| Formula | Case | Theory | Remark | Result |
|---|---|---|---|---|
| clean NiSi(010) surface (indexed in Pnma with b as the shortest axis) | Cl atom (in CH3AlCl; bonded to Al, and to Ni of the surface) of reacted AlMe2Cl (split into CH3AlCl (on Ni and Si) and CH3 (on Si)), coverage 0.89 × 10¹⁴ cm⁻² | RPBE ΔSCF on r2SCAN+rVV10 geometries | its lab check passed, but had no case like this; the thin slab distorts; the surface is metastable, as it has a lower form; other products may be lower | Cl 2p3/2 binding energy (referenced to the Fermi level, calibrated to one measured line) 198.86 eV |
| Ru(0001)-p(2×2)-O (θ = 1/4, hcp sites) | Cl atom (bonded to 3 Ru of the surface) of adsorbed atomic Cl, coverage 0.99 × 10¹⁴ cm⁻² | r2SCAN ΔSCF on r2SCAN+rVV10 geometries | - | Cl 2p3/2 binding energy (referenced to the Fermi level, calibrated to one measured line) 198.69 eV |
| fully NH-covered TiN(111), with NH on the N sites that continue the bulk lattice | Cl atom (in Cl3Ti; bonded to Ti; accepting an H bond from N; Cl-Ti 2.31 Å; one of 2 alike) of the adsorbed product of the step N-H* + TiCl4 → N-TiCl3* + HCl, coverage 1.08 × 10¹⁴ cm⁻² | PBEsol ΔSCF on r2SCAN+rVV10 geometries | its lab check passed, but had no case like this; an idealized termination; the product may have lower forms | Cl 2p3/2 binding energy (referenced to the Fermi level, calibrated to one measured line) 197.94 eV |
| Si(111), with one H on each top Si atom | Cl atom (bonded to Si of the surface; one of 2 alike) of reacted Cl2 (split into 2 × Cl (on Si)), coverage 0.87 per nm² | r2SCAN ΔSCF on r2SCAN+rVV10 geometries | other products may be lower | binding energy Eb of the chlorine 2p3/2 level with respect to the vacuum level of the surface without adsorbates (calibrated to one measured line) 203.60 eV |